Simulation summary

gas-phase formation of Cu(SiH<sub>3</sub>) and HCl from CuCl and SiH<sub>4</sub> by silylation | CCSD(T)//ωB97X-D3(BJ) (remark: not checked against measurements) | heat of reaction ΔH at 298 K 64.9 kJ/mol
exchange reaction NbCl<sub>5</sub>(g) + Al(CH<sub>3</sub>)<sub>3</sub>(g) → Nb(CH<sub>3</sub>)Cl<sub>4</sub>(g) + Al(CH<sub>3</sub>)<sub>2</sub>Cl(g) | ωB97M-V//ωB97X-D3(BJ) (remark: not checked against measurements) | heat of reaction ΔH at 298 K -59.6 kJ/mol | ΔG<sub>r</sub> at 1 bar and 100 °C -66.3 kJ/mol | ΔG<sub>r</sub> at 1 bar and 200 °C -68.2 kJ/mol | ΔG<sub>r</sub> at 1 bar and 300 °C -70.1 kJ/mol | ΔG<sub>r</sub> at 1 bar and 400 °C -72.0 kJ/mol
gas-phase reaction TaCl4 → TaCl3 + Cl | ωB97M-V//PBE0-D3(BJ) (remark: spin-contaminated; a ground state's spin is unsure) | ΔH<sub>rxn</sub> at 298 K 417.5 kJ/mol
gas-phase reaction Al(CH3O)(CH3)2 → Al(CH3O)(CH3) + CH3 | ωB97M(2)//PBE0-D3(BJ) (remark: not checked against measurements) | ΔH<sub>rxn</sub> at 298 K 350.9 kJ/mol
gas-phase reaction Al(CH3CH(CH3)O)(CH3)2 + Si(NH2)4 → Al(NHSi(NH2)3)(CH3)2 + CH3CH(CH3)OH, second reactant: a molecular model of an amino group; surface modeled: silicon nitride | PBE0-D3(BJ)//ωB97X-D3(BJ) (remark: not checked against measurements; the new group bends back onto the metal, which a surface may not allow) | heat of reaction ΔH at 298 K -18.5 kJ/mol
gas-phase reaction AlH3(N(CH3)3) → AlH3 + N(CH3)3 | r2SCAN-D4//PBE0-D3(BJ) (remark: the same calculation in ωB97M-V missed its lab check) | ΔH<sub>rxn</sub> at 298 K 139.1 kJ/mol
gas-phase reaction MoCpH(CO)3 + NH3 → MoCp(NH2)(CO)3 + H2 | PBE0-D3(BJ) (remark: not checked against measurements) | heat of reaction at 298 K (ΔH, negative if exothermic) 95.8 kJ/mol | reaction entropy at a temperature of 298 K and a pressure of 1 bar -42 J/(mol K)
gas-phase reaction Mo(MeCp)(CO)(NO) + B(OH)(OSiH3)2 → MoH(OB(OSiH3)2)(MeCp)(CO)(NO), second reactant: a molecular model of boron's hydroxyl; surface modeled: silica | ωB97M-V//ωB97X-D3(BJ) (remark: not checked against measurements) | heat of reaction ΔH at 298 K -116.1 kJ/mol | ΔG<sub>r</sub> at 1 bar and 100 °C -39.9 kJ/mol | ΔG<sub>r</sub> at 1 bar and 200 °C -18.6 kJ/mol | ΔG<sub>r</sub> at 1 bar and 300 °C 2.7 kJ/mol | ΔG<sub>r</sub> at 1 bar and 400 °C 23.8 kJ/mol
abstraction reaction AlH(CH<sub>3</sub>)<sub>2</sub> + CH<sub>3</sub> → Al(CH<sub>3</sub>)<sub>2</sub> + CH<sub>4</sub> in the gas phase | r2SCAN-D4//ωB97X-D3(BJ) | heat of reaction ΔH at 298 K -79.0 kJ/mol
gas-phase reaction Ta(NEtMe)5 + HF → TaF(NEtMe)4 + HNEtMe | r2SCAN-D4//PBE0-D3(BJ) (remark: not checked against measurements) | heat of reaction at 298 K (ΔH, negative if exothermic) -125.4 kJ/mol
the gas-phase reaction GaCl2(StBu) → GaCl2(SH) + Me2C=CH2 | ωB97M-V//PBE0-D3(BJ) (remark: not checked against measurements) | heat of reaction at 298 K (ΔH, negative if exothermic) 75.9 kJ/mol | free energy change ΔG for the reaction at 298 K, 1 bar 19 kJ/mol | free energy change ΔG for the reaction at 500 K, 1 bar -21 kJ/mol | free energy change ΔG for the reaction at 700 K, 1 bar -61 kJ/mol
gas-phase reaction Al(N(CH3)2)2(CH3) → Al(N(CH3)2)(CH3) + N(CH3)2 | rev-vdW-DF2//PBE0-D3(BJ) (remark: not checked against measurements) | ΔH<sub>rxn</sub> at 298 K 355.8 kJ/mol